r2SCAN+rVV10 gives Pnma LaLuO3(001) on Pm-3m BaSnO3(110), fit 2 an interface separation energy of 3.00 J/m2, a shortest film–substrate distance of 2.08 Å and an interface dipole potential step ΔV of -0.516 eV.
r2SCAN+rVV10 gives tetragonal CdSnP2 (100) covered by tetragonal AgAlS2 (101) an interface separation energy of 0.705 J/m2, a shortest film–substrate distance of 2.12 Å and an interface dipole potential step ΔV of 0.304 eV.
r2SCAN meta-GGA gives LuNi2B2C (I4/mmm) an energy released on reaction with solid Cu of 0.00 eV per Cu atom and a mass of Cu taken up in step 1 relative to initial sample mass of 0.0 %.
r2SCAN+rVV10 gives hexagonal MnAs (10-11) covered by hexagonal C (0001) an interface separation energy of 0.579 J/m2, a shortest film–substrate distance of 2.30 Å and a Φ(film) − Φ(substrate) of 0.871 eV.
r2SCAN+rVV10 predicts that P63mc MoN(11-20) on Fdd2 PdF4(100) (remark: this method failed a lab check: work of separation) has an interface separation energy of 4.66 J/m2.
r2SCAN+rVV10 gives Pnma GdGaO3(001) on Immm Rb2PtS2(001) an interface separation energy of 0.369 J/m2, a shortest film–substrate distance of 2.87 Å and an interface dipole potential step ΔV of 0.808 eV.
r2SCAN with HSE06 band edges predicts that ZnTe (110) contacted by Na (remark: this method failed a lab check: a barrier's change between two contacts on one III–V crystal; this method failed a lab check: a barrier's change between two nitrides or other such compounds on Si or Ge) has a Φ_Bn of 0.467 eV and a Φ_Bp of 1.49 eV.
r2SCAN+rVV10 predicts that R-3m NaYS2(10-14) on F-43m InP(110) has an interface separation energy of 0.632 J/m2, a shortest film–substrate distance of 2.70 Å and an interface dipole potential step ΔV of -1.06 eV.